Simulation summary

Crystal, Space group, Theory, ΔHf [eV/atom]
CuTaO3, R-3c, hybrid DFT (HSE06), -2.13